Compound  Symmetry  Functional  Remark  ΔH_mix relative to KTiF2Cl2 (P4/mmm) and KTiF2Br2 (P4/mmm) [meV atom⁻¹]
KTiF2BrCl  I4/mmm  LDA  doubtful: it includes the strain energy of another functional's geometry  5.185